ordered Sc<sub>4.5</sub>Al<sub>1.5</sub>N in P-3m1 (at 4 gigapascals) was studied in PBEsol, where its mean atomic volume equals 17 Å3/atom.
Within RPA@r2SCAN, Cr<sub>8</sub>Ni intermetallic in I4/mmm is found to have a heat of formation of 0.1 eV atom⁻¹.
Within LDA, In4Te2SeS in R3m (+1.5% biaxial strain in the (0001) plane) is found to have an energy relative to the unstrained structure of 2.694 meV per atom and a half-trace of the in-plane stress tensor (compression negative) of 0.930 GPa.
FePtNi4 in Cmmm (+4.5% biaxial strain in the (100) plane, other dimensions held) was studied in r2SCAN, where its net magnetic moment μ equals 1.1 μB per atom.
the tantalum arsenide Ta<sub>3</sub>As<sub>2</sub> in P4/m was studied in PBEsol, where its mean density of states in a window of roughly ±0.4 eV centred on E<sub>F</sub> equals 0.507 states/eV per atom.
Within PET-OMat-S (machine-learned potential), the manganese molybdenum fluoride MnMoF<sub>6</sub> in P6<sub>3</sub>/mmc is found to have a softest optical mode frequency at q = 0 (negative if unstable) of -237.5 cm-1.
Within HISS, the zirconium nitride Zr<sub>2</sub>N in I4<sub>1</sub>/amd is found to have a mean density of states in a window of roughly ±0.2 eV centred on E<sub>F</sub> of 0.316 states/eV per atom.
Within rev-vdW-DF2, PdHF<sub>6</sub> in C2/m (+0.75% equibiaxial strain in (001)) is found to have a mean atomic volume of 12 Å3/atom.
Within MS-PBEl, the scandium molybdenum nitride ScMoN<sub>2</sub> in Pmm2 is found to have a mean density of states in a window of roughly ±0.2 eV centred on E<sub>F</sub> of 0.666 states/eV per atom and an average band velocity magnitude at E<sub>F</sub> of 2.225 10⁵ m/s.
Within HSE06, HfPt2Se6 in C2/m (remark: doubtful: it includes the strain energy of another functional's geometry) is found to have a heat of formation of -0.8 eV atom⁻¹.
ordered Cd<sub>0.2</sub>Zn<sub>0.8</sub>S<sub>0.6</sub>Se<sub>0.4</sub> in I-4m2 was studied in WC (remark: doubtful: it includes the strain energy of another functional's geometry), where its heat of formation equals -0.7 eV atom⁻¹.
Within r2SCAN+SOC, Ba2PtCu in R3m (-1.5% biaxial strain in the (0001) plane) is found to have a mean atomic volume of 36 Å3/atom.